Al1 P1 S1 Se3 [P1, triclinic] by r²SCAN => ΔEf -0.5 eV per atom